First-principles data

According to r²SCAN shifted to the HSE06 gap+SOC, triclinic C2H6BiN9OS (P-1, No. 2) has a refractive index at long wavelengths of 2.05, an electronic permittivity of 4.18, a refractive index at 589 nm of 2.16, a birefringence at long wavelengths of 0.572, a birefringence at 589 nm of 0.655 and a Abbe number of 11.
According to r²SCAN+rVV10 shifted to the HSE06 gap, cubic Fr2SiCl6 (Fm-3m, No. 225) has a refractive index at long wavelengths of 1.73, an electronic permittivity of 2.99, a refractive index at 589 nm of 1.75, a Abbe number of 50, an onset of direct absorption at 1 per μm of 5.13 eV and a calculated onset above band gap of 0.44 eV.
At the r²SCAN+rVV10 shifted to the HSE06 gap level, triclinic C3H7ClN8 (P-1, No. 2) shows a refractive index at long wavelengths of 1.76, an electronic permittivity of 3.08, a refractive index at 589 nm of 1.79, a birefringence at long wavelengths of 0.366, a birefringence at 589 nm of 0.397 and a Abbe number of 34.
At the r²SCAN shifted to the HSE06 gap+SOC level, trigonal bismuth tellurobromide (P3m1, No. 156) shows a refractive index at long wavelengths of 3.47, an electronic permittivity of 12.1, a refractive index at 589 nm of 3.68, a birefringence at long wavelengths of 0.619, a birefringence at 589 nm of 0.179 and an onset of direct absorption at 1 per μm of 0.81 eV.
According to r²SCAN+U shifted to the HSE06 gap, monoclinic Ba4CaU3O12 (C2/m, No. 12) has a refractive index at long wavelengths of 2.03, an electronic permittivity of 4.14, a refractive index at 589 nm of 2.11, a birefringence at long wavelengths of 0.054, a birefringence at 589 nm of 0.054 and an onset of direct absorption at 1 per μm of 1.81 eV.
According to r²SCAN+rVV10 shifted to the HSE06 gap, monoclinic Sr4AsI5 (C2/m, No. 12) has a refractive index at long wavelengths of 2.05, an electronic permittivity of 4.20, a refractive index at 589 nm of 2.17, a birefringence at long wavelengths of 0.019, a birefringence at 589 nm of 0.046 and an onset of direct absorption at 1 per μm of 2.66 eV.
At the r²SCAN shifted to the HSE06 gap level, NaTlF4 (P4/mmm) shows a refractive index at long wavelengths of 1.61, an electronic permittivity of 2.61, a refractive index at 589 nm of 1.64, a birefringence at long wavelengths of 0.023, a birefringence at 589 nm of 0.026 and a Abbe number of 32.
According to r²SCAN+rVV10 shifted to the HSE06 gap, hexagonal promethium(III) chloride (P63/mmc, No. 194) has a refractive index at long wavelengths of 1.73, an electronic permittivity of 3.00, a refractive index at 589 nm of 1.76, a birefringence at long wavelengths of 0.140, a birefringence at 589 nm of 0.153 and a Abbe number of 35.
At the r²SCAN+rVV10 shifted to the HSE06 gap level, triclinic C19H15OP (P-1, No. 2) shows a refractive index at long wavelengths of 1.86, an electronic permittivity of 3.45, a refractive index at 589 nm of 1.93, a birefringence at long wavelengths of 0.180, a birefringence at 589 nm of 0.212 and a Abbe number of 15.
At the r²SCAN shifted to the HSE06 gap level, AgGaCr2O8·2H2O (P-1) shows a refractive index at long wavelengths of 2.13, an electronic permittivity of 4.52, a refractive index at 589 nm of 2.26, a birefringence at long wavelengths of 0.102, a birefringence at 589 nm of 0.169 and an onset of direct absorption at 1 per μm of 2.82 eV.
According to r²SCAN+rVV10 shifted to the HSE06 gap, trigonal TlAgICl (P3m1, No. 156) has a refractive index at long wavelengths of 2.11, an electronic permittivity of 4.45, a refractive index at 589 nm of 2.21, a birefringence at long wavelengths of 0.095, a birefringence at 589 nm of 0.123 and a Abbe number of 14.
At the r²SCAN+U shifted to the HSE06 gap level, hexagonal Na4Co7O14 (P-6, No. 174) shows a refractive index at long wavelengths of 2.35, an electronic permittivity of 5.51, a refractive index at 589 nm of 2.58, a birefringence at long wavelengths of 0.430, a birefringence at 589 nm of 0.589 and an onset of direct absorption at 1 per μm of 2.52 eV.